Computed values

InGa$_{3}$N$_{3}$As in No. 8; SevenNet-l3i5 (machine-learned potential); bulk elastic modulus: 96 GPa
Pb$_{3}$SnO$_{6}$ in No. 148; PBEsol; bulk elastic modulus: 105 GPa
Mg3AlGaSe6 in R3m; PBEsol; bulk elastic modulus: 52 GPa
RhClIBr in No. 5; rVV10; bulk elastic modulus: 24 GPa